InAlP2 (P-4m2) with C on 12.5% of the In sites (1.4×10²¹ cm⁻³), ordered alloy, periodic array of neutral dopants, at the undoped r2SCAN lattice, site symmetry m, no spin-orbit coupling | r2SCAN (remark: not checked against measurements; another form is close in energy, and other methods may prefer it) | shift on doping of the fourth-lowest level into which the conduction band edge splits (minority spin): 1.103 eV | spectral weight of the fourth-lowest level into which the conduction band edge splits (minority spin): 8 %
Ru-substituted 2H-MoSe₂ (P63/mmc, 4.17% of Mo replaced, N_Ru = 6.7×10²⁰ cm⁻³), bulk, neutral dopants in a periodic supercell, pristine r2SCAN+rVV10 lattice constants, C2v site symmetry, SOC neglected | HSE06 on r2SCAN+rVV10 geometries (remark: not checked against measurements; another form is close in energy, and other methods may prefer it; the conduction band edge is ill-defined) | shift on doping of the fourth-lowest level into which the conduction band edge splits: 0.084 eV | spectral weight of the fourth-lowest level into which the conduction band edge splits: 8 % | shift on doping of the fifth-lowest level into which the conduction band edge splits: 0.289 eV | spectral weight of the fifth-lowest level into which the conduction band edge splits: 7 %